amorphous SiO2 with 4.1 OH per nm², reaction O-[C3H9Si]* + Ru(EtCp)2 → O-Ru(EtCp)* + [C3H9Si]EtCp (Ru(EtCp)2 = bis(ethylcyclopentadienyl)ruthenium) at a full inhibitor layer of (dimethylamino)trimethylsilane (bound by SiMe3(NMe2) + H* → SiC3H9* + C2H7N; 2.8 per nm²), 1.45 nm² cell, gas at 10 Pa by transition-state theory on optB88-vdW//r²SCAN+rVV10 (remark: not checked against measurements; from a constrained structure, not a true saddle; one patch of a glass that a learned potential made; the slab has a lower form; with estimated vibrations) => log k (base 10, k in s⁻¹) for the surface reaction from the adsorbed state at 250 °C -34.9